Calculated properties

## amorphous SiO2 with 4.1 OH per nm², reaction O-H* + SiH3(NiPr2) → O-SiH2(NiPr2)* + H2 (first ligand exchange), 1.45 nm² cell
HSE06-D3(BJ)//r2SCAN+rVV10 with a CCSD(T) cluster correction results
remark: r2SCAN+rVV10 missed its lab check on barriers; one patch of a glass that a learned potential made
activation energy from the adsorbed state: 1.57 eV
TS energy relative to isolated reactants: 0.62 eV
reverse activation energy relative to the adsorbed products: 2.18 eV

## InGaZnO4 (space group P2/m), Zr on Ga's site, Ga and Zn ordered in rows, charge +1
r2SCAN results
remark: such values missed their lab check, which had only other elements
Ga 2p binding energy shift relative to defect-free bulk in the initial-state approximation (single atom 3.2 Å from the defect centre): 0.53 eV
mean initial-state Zn 2p binding energy shift of 2 atoms at 3.3 Å from the defect centre, relative to the pristine crystal: 0.52 eV
mean initial-state Ga 2p binding energy shift of 2 atoms at 3.4 Å from the defect centre, relative to the pristine crystal: 0.35 eV
mean initial-state Zn 2p binding energy shift of 4 atoms at 3.4 Å from the defect centre, relative to the pristine crystal: 0.40 eV
In 3d binding energy shift relative to defect-free bulk in the initial-state approximation (single atom 3.7 Å from the defect centre): 0.32 eV

## amorphous indium-tin-zinc oxide with a cation ratio of In:Sn:Zn = 1:1:1
r2SCAN results
remark: a learned potential made the glass; not checked against measurements; sensitive to soft modes
ionic part of the static dielectric constant: 11.1

## Ir (space group Fm-3m, no. 225), Cl–vacancy complex, Cl in 9-fold Ir coordination
r2SCAN results
remark: not checked against measurements; the small cell strains the interstitial, raising its energy
vacancy trapping energy of interstitial chlorine neglecting zero-point energy (positive when trapping is favorable): 5.51 eV
E_bind(Cl_i–vacancy) incl. ZPE (attraction positive): 5.56 eV

## the aqueous cleavage of the Si-O bond of Si(NHSiH3)2(OH)-OSiH3 (a cluster model of silicon oxynitride) by OH⁻, 3 further explicit waters, etchant at 1 mol/L, associative path
PBE0-D3(BJ)/SMD//B3LYP-D4 results
remark: this method missed its lab check; the change with temperature is unreliable
log10 of the pseudo-first-order Eyring rate constant per bond in s⁻¹ at 80 °C and 1 mol/L etchant: 4.8

## an adlayer of N(CH3)2 on Si-terminated TaSi2(10-12), 1.53 nm² cell
rev-vdW-DF2 results
remark: the surface itself rearranges
Φ at 4.6 adsorbates per nm²: 3.34 eV
average Bader charge per adsorbate at a coverage of 4.6 nm⁻²: -0.76 e
Φ at 5.2 adsorbates per nm²: 3.21 eV
average Bader charge per adsorbate at a coverage of 5.2 nm⁻²: -0.76 e
Φ at 5.9 adsorbates per nm²: 3.02 eV
average Bader charge per adsorbate at a coverage of 5.9 nm⁻²: -0.77 e

## Y-substituted Pbca ZrO2 (6.25% of cation sites) carrying both compensating (1.56%) and uncompensated (1.56%) vacancies on the O sublattice, fully relaxed Zr30Y2O62 supercell, one special quasi-random structure
HSE06 on r2SCAN+rVV10 geometries results
remark: not checked against measurements
computed electronic band gap (counting any defect levels): 2.1 eV

## amorphous In-Ga-Zn oxide (In:Ga:Zn = 2:1:1), O atom (bonded to 2 In and 1 Ga; 3.11 Å from the defect) at interstitial H (charge +1; as a hydroxyl; nearest metals In at 2.7 Å, In at 2.7 Å, In at 2.8 Å, In at 3.2 Å and Ga at 3.4 Å)
r2SCAN results
remark: not checked against measurements; a learned potential made the glass; without the cell's charged background, about 0.2 eV higher per unit of positive charge; with the core hole its sign may differ
O 1s binding energy shift in the initial-state approximation, relative to the O mean in the pristine film: 0.11 eV
defect-induced initial-state shift in the O 1s binding energy of the same atom: 0.10 eV

## exit-channel complex of the gas-phase SnCl2 + Zn(C2H5)2 → Sn(C2H5)Cl + Zn(C2H5)Cl ligand exchange, singlet state
ωB97M-V//ωB97X-D3(BJ) results
remark: not checked against measurements
ΔH(298 K) relative to separated reactants: -115.6 kJ mol⁻¹

## NiAl (space group Pm-3m), (5 4 -1) surface, unreconstructed, vicinal to (110)
RPBE on rescaled PBEsol geometries results
remark: not checked against measurements
surface energy: 1.6 J/m2

## 2H-MoS2 (space group P63/mmc), Mg on Mo's site, in the growth that favours it most, with chemical potentials relative to the elements of -3.38 eV for Mg and -2.94 eV for Mo
r2SCAN+rVV10 with HSE06 band edges results
remark: the defect may not keep this charge in a larger cell; not checked against measurements
defect formation energy ΔHD,q (q = +1, EF = EV): 4.27 eV

## gas-phase ion-pair formation e⁻ + ZnEtBr → ZnEt⁺ + Br⁻ + e⁻
PBE0-D3(BJ)//ωB97X-D3(BJ) results
remark: not checked against measurements
reaction threshold energy from thermochemistry at 0 K: 7.76 eV

## a-HfO2 on monolayer MoS2, O atom (bonded to 4 Hf at 2.06 to 2.30 Å; 5.9 Å into the amorphous HfO2 from the interface) in a stack
PBEsol ΔSCF on HSE06+D3(BJ) geometries results
remark: atoms' shifts narrowly missed their lab check; one small model of the interface
O 1s core-level shift with respect to the mean binding energy in the a-HfO2 interior: 0.31 eV
initial-state ΔBE(O 1s) vs. mean line in the a-HfO2 interior: 0.24 eV
electronic relaxation contribution to the O 1s BE shift from the average over interior oxygen atoms of the amorphous HfO2: 0.07 eV

## polar orthorhombic (Pca21) HfO2 with V on 12.5% of the cation sites and compensating vacancies on 3.12% of the cation sites, stress-free, one quasi-random Hf27V4O64 cell
r2SCAN results
remark: not checked against measurements
computed electronic band gap (counting any defect levels): 2.3 eV

## monoclinic HfO2 (space group P2_1/c, no. 14), Ag substitutional on Hf, total magnetization (μB): 1 for q = -2, 0 for q = -3
HISS results
remark: such values missed their lab check
vertical photoluminescence energy for electron capture at charge -2: 1.64 eV
vertical excitation energy from the defect level to the CBM, initial charge state -3: 4.26 eV

## polar orthorhombic (Pca21) Hf0.5Zr0.5O2 with Mg on 3.12% of the cation sites and compensating vacancies on 1.56% of the O sites, (001)-oriented film at +2% epitaxial strain, biaxial, one Zr16Hf15MgO63 special quasirandom structure, uniform switching through the Pbcm phase, oxygen ions passing through the cation planes
r2SCAN+rVV10 results
remark: this method missed its lab check; real films switch at far lower fields
intrinsic Ec from the steepest slope of the path (forward): 15.1 MV/cm
Ec (intrinsic, max. path slope, backward): 15.2 MV/cm

## beta-Ga2O3 (space group C2/m), As on O's site, threefold (two tetrahedral Ga neighbors) O site, charge -1, As relaxed off the site
HSE06 results
As self-force constant along the softest principal axis: 12.4 eV/Å²
intermediate principal value of the onsite force-constant tensor Φii of the arsenic atom: 19.7 eV/Å²
As self-force constant along the stiffest principal axis: 26.9 eV/Å²

## amorphous In-Ga oxide (In:Ga = 1:2), In atom (neighbours O at 2.13, 2.13, 2.20, 2.23 and 2.34 Å; H at 1.84 Å; nearest metal Ga at 3.03 Å; 1.84 Å from the defect) at interstitial H (charge -1; as H on metal; nearest metals In at 1.8 Å, Ga at 2.1 Å, Ga at 3.1 Å, Ga at 3.4 Å and Ga at 3.7 Å)
r2SCAN results
remark: not checked against measurements; a learned potential made the glass; usually not the lowest form at this charge; without the cell's charged background, about 0.2 eV higher per unit of positive charge; with the core hole its sign may differ
In 1s binding energy shift in the initial-state approximation, relative to the In mean in the pristine film: -0.61 eV
defect-induced initial-state shift in the In 1s binding energy of the same atom: -0.47 eV

## 3C-SiC (space group F-43m), interstitial N, 3C polytype, charge 0, spin 1/2, about C2v symmetry, nucleus: Si with 4 C at 1.79 to 1.90 Å, 1.79 Å from the atom with the most spin, mean of 2 alike
DD-PBE0 on HSE06 geometries results
Voronoi spin population of the atom: 0.011 electrons

## reaction Ru(EtCp)(dmpd)(g) + 4 H2(g) → Ru(s) + 7 C2H4(g), dmpd: 2,4-dimethylpentadienyl
CCSD(T) with measured sublimation enthalpies results
change in enthalpy on reaction, ΔH, at 298 K: 2.44 eV

## non-defect Al-O bond near the interface of a-InGaZn4O7 covered by a-Al2O3, 0.9 Å into the amorphous Al2O3 from interface 1, total charge 0, reaction: Al-O + H2 → Al-H + H-O
HISS results
remark: one path at one site in one model; not checked against measurements
ETS − E(site⁰) − E(H2, gas): 2.09 eV
final-state energy relative to the isolated neutral site and gas-phase H2: 1.61 eV

## Lu3Cu3Ga8 (space group Immm, no. 71), r2SCAN-relaxed structure, a < b < c
LAK results
ρ₀λ product along a (constant mean free path approximation): 24.4 ×10⁻¹⁶ Ω m²
product of bulk resistivity and electron mean free path for current along b, with constant mean free path: 21.6 ×10⁻¹⁶ Ω m²
c-axis ρ₀λ figure of merit in the constant-mean-free-path approximation: 32.8 ×10⁻¹⁶ Ω m²
ρ×λ figure of merit (constant mean free path, from the isotropic average of the conductivity tensor): 25.5 ×10⁻¹⁶ Ω m²

## polar orthorhombic (Pca2_1) Hf0.5Zr0.5O2, Sn on 6.25% of cation sites, uncompensated O vacancies on 1.56% of O sites, fully relaxed Hf15Zr15Sn2O63 supercell, one special quasi-random structure
PBEsol results
remark: not checked against measurements
B_VRH: 194 GPa
GH: 101 GPa

## wurtzite CoO(0001) with 5.7 bridging OH per nm² (a model of cobalt's native oxide) versus amorphous SiO2 with 4.1 OH per nm², initial uptake of HfCl4 with no inhibitor, precursor at 10 Pa
transition-state theory on optB88-vdW//r2SCAN+rVV10 (no better than guessing on published processes) results
remark: r2SCAN+rVV10 missed its lab check on sticking probabilities; first steps on ideal surfaces, not a film's selectivity; one patch of a glass that a learned potential made; the slab has a lower form; this approach missed its lab check on selectivity; this method nearly closes the oxide's gap; uptake on oxidised Co may be too high
log10 of the uptake rate on oxidised Co over that on SiO2 at 150 °C: 0.0
log10 of the uptake rate on oxidised Co over that on SiO2 at 250 °C: 0.0
log10 of the uptake rate on oxidised Co over that on SiO2 at 350 °C: 0.1

## non-defect Hf-O bond near the interface of a-In2O3 covered by a-HfO2, 2.0 Å into the amorphous HfO2 from interface 1, total charge 0, reaction: among the atoms of Hf-O + HF, a step that breaks O-H and forms O-H
r2SCAN results
remark: one path at one site in one model; a more direct path may be much lower; not checked against measurements
Ea (forward): 0.73 eV
energy of the transition state relative to the final state: 0.22 eV

## gaseous TiCl2I, name: dichloroiodotitanium
PBE0-D3(BJ)//ωB97X-D3(BJ) results
remark: not checked against measurements
adiabatic IP: 8.71 eV
adiabatic electron affinity: 2.25 eV

## isolated neutral Al–As atom pair, lowest electronic state found, relative to the separated-atom limit
scalar-relativistic LDA results
remark: not checked against measurements
interaction energy ΔE_int at 0.2 Å: 8177.1 eV
interaction energy ΔE_int at 0.25 Å: 5125.5 eV
interaction energy ΔE_int at 0.3 Å: 3347.7 eV
interaction energy ΔE_int at 0.35 Å: 2261.4 eV
interaction energy ΔE_int at 0.4 Å: 1582.3 eV
interaction energy ΔE_int at 0.45 Å: 1146.4 eV

## amorphous Si3N4 with 4.3 NH2 and 4.3 NH per nm², band of the N-H stretch of NH bonded to two Si (2 modes per cell), 1.2 nm² cell
r2SCAN+rVV10 results
remark: one small patch, and a learned potential made the glass
average length of the stretching bonds: 1.011 Å
Cartesian spring constant between the bonded atoms along the internuclear axis: 42.3 eV/Å²

## Ga(OH)2(H2O)–PH2 + H2O (aqueous Ga–P cleavage, GaP cluster model), model with 6 extra explicit waters, bond hydrolysis in pure water
LC-ωPBE-D3(BJ)/SMD//B3LYP-D4 results
remark: this method missed its lab check; the metal has fewer neighbors than in many solids, so may react far more easily than its film; the metal may hold too few waters; ωB97M-V's barriers on metals are below measured ones
Δ‡G at 25 °C (greatest increase from the reactants or any preceding local minimum): 51.2 kJ mol⁻¹
base-10 logarithm of the per-bond Eyring rate (s⁻¹) in neat water at 25 °C: 3.8

## amorphous Al2O3 with 7.2 OH per nm², reaction Mo(CO)6 → Mo(CO)5* + CO at a full inhibitor layer of acetylacetone (enol) (bound by Hacac + OH* → C5H7O2* + H2O; 3.6 per nm²), less one molecule per cell,, 1.11 nm² cell
r2SCAN+rVV10 results
remark: not checked against measurements; one patch of a glass that a learned potential made; the slab has a lower form
ETS relative to the separated reactants: 1.15 eV
activation barrier from the adsorbed state: 1.65 eV
adsorbed-product state energy with respect to the isolated reactants: 0.89 eV
overall reaction energy, separated reactants to separated products: 0.72 eV

## reaction H2O* + O* → 2 OH* on Si-terminated PtSi(011) (axes b < a < c)
RPBE//rev-vdW-DF2 results
remark: not checked against measurements; the surface itself rearranges
reaction energy at infinite separation of the adsorbed species: -2.12 eV

## w-AlN, Y substitutional on Al complexed with a vacant Al site, total magnetic moment 2 μB for q = -1 and 1 μB for q = -2, metastable configuration at q = -1
DD-r2SCAN results
(2-/-) CTL above the VBM: 2.73 eV
(2-/-) CTL below the CBM: 3.92 eV